Relaxed structures from a DFT study of OH adsorbed on Si-terminated CoSi2(111) precovered with 5.4 SiCl per nm²

They can include metastable forms and reference structures, such as a clean host or a free molecule. Learned potentials proposed many of the starting structures, and made any amorphous part.

A slab (Cl6Co36HOSi78), relaxed in rev-vdW-DF2 with the first 54 atoms held:
122
Lattice="11.3475 0 0 -5.6737 9.8272 0 0 0 27.5" pbc="T T F"
Si 0 2.184 6
Si 3.783 2.184 6
Si 7.565 2.184 6
Si -1.891 5.46 6
Si 1.891 5.46 6
Si 5.674 5.46 6
Si -3.782 8.735 6
Si 0 8.735 6
Si 3.783 8.735 6
Co 1.891 1.092 6.772
Co 5.674 1.092 6.772
Co 9.456 1.092 6.772
Co 0 4.368 6.772
Co 3.783 4.368 6.772
Co 7.565 4.368 6.772
Co -1.891 7.643 6.772
Co 1.891 7.643 6.772
Co 5.674 7.643 6.772
Si 0 0 7.544
Si 3.783 0 7.544
Si 7.565 0 7.544
Si -1.891 3.276 7.544
Si 1.891 3.276 7.544
Si 5.674 3.276 7.544
Si -3.783 6.552 7.544
Si 0 6.552 7.544
Si 3.783 6.552 7.544
Si 1.891 1.092 9.088
Si 5.674 1.092 9.088
Si 9.456 1.092 9.088
Si 0 4.368 9.088
Si 3.783 4.368 9.088
Si 7.565 4.368 9.088
Si -1.891 7.643 9.088
Si 1.891 7.643 9.088
Si 5.674 7.643 9.088
Co 0 0 9.861
Co 3.783 0 9.861
Co 7.565 0 9.861
Co -1.891 3.276 9.861
Co 1.891 3.276 9.861
Co 5.674 3.276 9.861
Co -3.783 6.552 9.861
Co 0 6.552 9.861
Co 3.783 6.552 9.861
Si 0 2.184 10.633
Si 3.783 2.184 10.633
Si 7.565 2.184 10.633
Si -1.891 5.46 10.633
Si 1.891 5.46 10.633
Si 5.674 5.46 10.633
Si -3.782 8.735 10.633
Si 0 8.735 10.633
Si 3.783 8.735 10.633
Si 3.799 0 12.183
Si 7.576 0.009 12.173
Si -1.883 3.271 12.173
Si 1.901 3.276 12.185
Si 5.681 3.274 12.173
Si 0.01 6.543 12.18
Si 3.787 6.542 12.183
Si 7.572 6.534 12.183
Si -5.673 9.825 12.183
Co 0.007 2.183 12.947
Co -3.775 8.729 12.915
Co 0.023 8.739 12.938
Co 3.779 8.734 12.939
Co 3.793 2.185 12.952
Co 7.572 2.193 12.963
Co -1.885 5.441 12.957
Co 5.68 5.444 12.961
Co 1.9 5.452 12.977
Si 1.896 1.082 13.706
Si 5.682 1.094 13.717
Si 9.456 1.094 13.712
Si 0.001 4.363 13.736
Si 3.792 4.364 13.742
Si -1.887 7.641 13.674
Si 1.896 7.64 13.725
Si 5.681 7.64 13.684
Si 7.568 4.374 13.751
Si 0.001 2.169 15.227
Si 3.779 2.17 15.231
Si 7.562 2.202 15.236
Si -3.785 8.716 15.216
Si -0.005 8.746 15.215
Si 3.784 8.746 15.216
Si -1.919 5.48 15.253
Si 1.888 5.459 15.257
Si 5.699 5.483 15.259
Co 1.888 1.081 16.026
Co -1.886 7.659 15.959
Co 5.665 7.663 15.978
Co 5.662 1.09 16.099
Co 9.46 1.092 16.095
Co -0.013 4.357 16.116
Co 3.788 4.359 16.122
Co 1.889 7.652 16.115
Co 7.562 4.406 16.159
Si 1.886 3.172 16.741
Si -1.865 3.299 16.688
Si 5.642 3.297 16.692
Si -0.102 6.609 16.725
Si 3.876 6.61 16.731
Si -5.641 9.804 16.657
Si -1.934 9.798 16.656
Si 1.887 9.786 16.674
Si -3.778 6.67 16.86
Si 6.3 1.435 18.209
Si 8.823 1.433 18.206
Si 0.621 4.742 18.206
Si 3.131 4.744 18.206
Si 1.879 6.906 18.202
Si 7.564 3.592 18.256
O -3.706 6.896 18.515
H 6.783 6.981 18.966
Cl 9.633 0.947 20.036
Cl 5.493 0.952 20.038
Cl -0.119 4.307 20.076
Cl 3.885 4.328 20.078
Cl 1.887 7.755 20.077
Cl 7.547 4.244 20.209
